{"compound": "Hf6Os7Al16", "space_group": "Fm-3m, #225", "method": "PBEsol", "heat of formation [eV per atom]": -0.5}
{"compound": "Mn3(PO4)2 (manganese(II) phosphate)", "space_group": "P2_1/c, #14", "method": "r2SCAN+rVV10", "heat of formation [eV per atom]": -2.3, "measured": "Mn3(PO4)2 (phase not stated): formation enthalpy -3116.7 kJ/mol (298 K)"}
{"compound": "Sc6Ru7Al16", "space_group": "Fm-3m, #225", "method": "PBEsol", "heat of formation [eV per atom]": -0.6}
{"compound": "Ga4Bi3As", "space_group": "P-43m, #215", "method": "r2SCAN+rVV10", "heat of formation [eV per atom]": -0.1}
{"compound": "TmPtCuSi2", "space_group": "P4/nmm, #129", "method": "r2SCAN", "heat of formation [eV per atom]": -0.9}
{"compound": "BiAlSe3", "space_group": "P2_1/c, #14", "method": "HSE06+D3", "heat of formation [eV per atom]": -0.6}
{"compound": "CaPb7", "space_group": "P4/mmm, #123", "method": "r2SCAN", "heat of formation [eV per atom]": -0.2}
{"compound": "Ti2VO4", "space_group": "Fdd2", "method": "HSE06", "heat of formation [eV per atom]": -2.9}
{"compound": "Ag2GaSe3", "space_group": "Cc", "method": "r2SCAN+rVV10", "heat of formation [eV per atom]": -0.3}
{"compound": "Ba16Hf3Ti12GeO48", "space_group": "I4mm, #107", "method": "HSE06", "heat of formation [eV per atom]": -3.2}
{"compound": "La8Ir24Al15Si", "space_group": "Cmm2", "method": "r2SCAN", "heat of formation [eV per atom]": -0.9}
{"compound": "Ga2GeS", "space_group": "Pna2_1, #33", "method": "r2SCAN", "heat of formation [eV per atom]": -0.4}
{"compound": "Zr3Al2N", "space_group": "P4_132, #213", "method": "r2SCAN", "heat of formation [eV per atom]": -1.0}
{"compound": "VMoO5 (vanadyl molybdate)", "space_group": "P4/n, #85", "method": "r2SCAN+U+rVV10", "heat of formation [eV per atom]": -2.1}
{"compound": "Mn2Co5SiB2", "space_group": "P4/mbm, #127", "method": "r2SCAN", "heat of formation [eV per atom]": -0.4}
{"compound": "Y6MnTe2", "space_group": "P-62m, #189", "method": "r2SCAN", "heat of formation [eV per atom]": -0.7}
{"compound": "tetragonal lanthanum niobate", "method": "HSE06", "heat of formation [eV per atom]": -3.3}
{"compound": "Mg4Cd2N", "space_group": "I4_1/amd, #141", "method": "r2SCAN", "heat of formation [eV per atom]": -0.3}
{"compound": "Dy2Fe14Al3", "space_group": "R3m", "method": "r2SCAN", "heat of formation [eV per atom]": -0.1}
{"compound": "Th2CN", "space_group": "R-3m, #166", "method": "PBEsol", "heat of formation [eV per atom]": -1.0}
{"compound": "Cu2SiSeS2", "space_group": "Cmc2_1, #36", "method": "r2SCAN", "heat of formation [eV per atom]": -0.5}
{"compound": "Hf4GaC2", "space_group": "Cmcm", "method": "r2SCAN", "heat of formation [eV per atom]": -0.8}
{"compound": "Sm3Ga5O12", "space_group": "Ia-3d", "method": "HSE06", "heat of formation [eV per atom]": -2.6}
{"compound": "Ag2S3", "space_group": "Fdd2", "method": "HSE06", "heat of formation [eV per atom]": 0.0}